Computed values

Crystal & Symmetry & Case & Method & Remark & Debye temperature Θ$_{D}$ from the average sound velocity [K] & experiment \\
\hline
Cs$_{2}$SrCdSb$_{2}$ & P$\bar{4}$m2, tetragonal & - & GGA-PBEsol & - & 134.8 & - \\
Pd$_{6}$AuAl$_{2}$ & Fmmm, orthorhombic & - & r2SCAN meta-GGA & - & 275.2 & - \\
LiAlS$_{2}$ & I$\bar{4}$2d, tetragonal & - & r2SCAN meta-GGA & - & 420.9 & - \\
SrNiTeO6 & P312 & - & GGA-PBEsol & - & 439.4 & - \\
Mg$_{3}$Cd$_{3}$S$_{4}$Se$_{2}$ & P3m1, trigonal & - & GGA-PBEsol & - & 235.4 & - \\
Sr2HgPAs & Cmc21 & - & r2SCAN meta-GGA & - & 239.6 & - \\
Mn$_{2}$Ir$_{3}$Ge & P$\bar{3}$m1, trigonal & pressure: 6 GPa & GGA-PBEsol & - & 360.1 & - \\
Co$_{2}$P & I4/mmm, tetragonal & - & GGA-PBEsol & - & 601.4 & - \\
CsBe$_{4}$P$_{3}$ & P4/mmm, tetragonal & - & GGA-PBEsol & - & 473.6 & - \\
SrCa$_{3}$Rh$_{2}$Ag$_{2}$N$_{2}$ & Fmmm, orthorhombic & - & r2SCAN meta-GGA & - & 330.9 & - \\
Mn$_{5}$Ga$_{2}$Pb & I$\bar{4}$m2, tetragonal & - & PET-OMat-S (machine-learned potential) & not the ground state & 327.2 & - \\
hcp Cu & - & - & GFN1-xTB (tight binding) & - & 222.1 & Cu (3-layer polytype, Fm-3m): Debye temperature 315 K (calorimetric, Debye curve fitted where Cm = half of 3R) \\
FePd7 & Fm-3m & - & r2SCAN meta-GGA & - & 323.1 & - \\
Be$_{2}$Zn$_{2}$STe$_{3}$ & R3m, rhombohedral & - & GGA-PBEsol & - & 297.3 & - \\
Sc$_{6}$Co$_{2}$Ru$_{3}$ & Immm, orthorhombic & - & GGA-PBEsol & - & 349.9 & - \\
SrRuTeO$_{6}$ & P312, trigonal & - & r2SCAN meta-GGA & - & 402.8 & - \\
MgCoIrSn & F$\bar{4}$3m, cubic & - & r2SCAN meta-GGA & - & 319.0 & - \\
Pt$_{2}$Cu$_{7}$ & Immm, orthorhombic & - & r2SCAN meta-GGA & - & 311.4 & - \\
ZrIn$_{3}$ & I4/mmm, tetragonal & - & GGA-PBEsol & - & 304.7 & - \\
Zr2VAl3 & R-3m & spins ferromagnetic & GGA-PBEsol & - & 522.6 & - \\
SrGeF$_{6}$ & R$\bar{3}$m, rhombohedral & - & SOGGA & - & 321.5 & - \\
SrCaNI & P6$_{3}$mc, hexagonal & - & PET-OMat-S (machine-learned potential) & - & 281.0 & - \\
anatase TiO2 & I41/amd & - & Buckingham (force field) & - & 577.8 & TiO2 (rutile, P42/mnm): Debye temperature 758 K \\
Nb3Ru5Ir4 & Pmmm & on the lattice of Nb3Ru5Co4 & r2SCAN meta-GGA & - & 519.0 & - \\
K$_{2}$PdO$_{2}$ & Immm, orthorhombic & - & BEEF-vdW & - & 246.4 & - \\
Mg$_{2}$GaVO$_{6}$ & R3, rhombohedral & - & GGA-PBEsol & - & 627.4 & - \\
NbIrSi & Pnma, orthorhombic & - & r2SCAN meta-GGA & - & 457.1 & - \\
α-MoB$_{2}$ & P6/mmm, hexagonal & - & GGA-PBEsol & - & 777.5 & MoB2 (phase not stated): Debye temperature 534 K (calorimetric, low temperature, acoustic modes only convention, low-temperature heat capacity) \\
CsLuTe2 & P63/mmc & - & r2SCAN meta-GGA & - & 169.6 & - \\
Pt6Cu2Zn & Fmmm & on the lattice of Au6Cu2Zn & GGA-PBEsol & - & 217.9 & - \\
CaZnAs & C2/m & - & HSE06 hybrid DFT & - & 296.1 & - \\
Y2Al3Si2 & C2/m & - & GGA-PBEsol & - & 520.0 & - \\